Simulation summary

crystal  space group  functional  result
Tl4PbPu3O12  Im-3m  r2SCAN+U  sizes of spin moments (with spin-orbit coupling, Pu) 1.79 μB
KBaNpS4  I4mm  r2SCAN+rVV10  sizes of spin moments (with spin-orbit coupling, Np) 2.08 μB
RbV5Te8  C2/m  r2SCAN+rVV10  sizes of spin moments (with spin-orbit coupling, V) 2.08 μB; sizes of spin moments (with spin-orbit coupling, Te) 0.14 μB; net spin moment (with spin-orbit coupling) 10.24 μB per formula unit
MnHf(AsO4)2  I-4m2  r2SCAN+U  sizes of spin moments (with spin-orbit coupling, Mn) 4.30 μB
CuFeICl3  P1  r2SCAN+U+rVV10  sizes of spin moments (with spin-orbit coupling, Fe) 3.77 μB
V2WCr  Fm-3m  r2SCAN  sizes of spin moments (with spin-orbit coupling, V) 0.63 μB; sizes of spin moments (with spin-orbit coupling, Cr) 1.66 μB
Pb2NiPuO8  Cmmm  r2SCAN+U  sizes of spin moments (with spin-orbit coupling, Ni) 1.70 μB; sizes of spin moments (with spin-orbit coupling, Pu) 1.95 μB
MnPt2Cu  P4/mmm  r2SCAN  sizes of spin moments (with spin-orbit coupling, Mn) 4.02 μB
PbCu4(SeO3)4Br2  C2/c  r2SCAN+U  sizes of spin moments (with spin-orbit coupling, Cu) 0.71 μB
UPoO  P4/nmm  r2SCAN+rVV10  sizes of spin moments (with spin-orbit coupling, U) 1.74 μB; net spin moment (with spin-orbit coupling) 1.96 μB per formula unit
Y2ThUAs4  P2/m  r2SCAN+rVV10  sizes of spin moments (with spin-orbit coupling, U) 2.26 μB
Cs5NpO5  C2/m  r2SCAN+rVV10  sizes of spin moments (with spin-orbit coupling, Np) 0.93 μB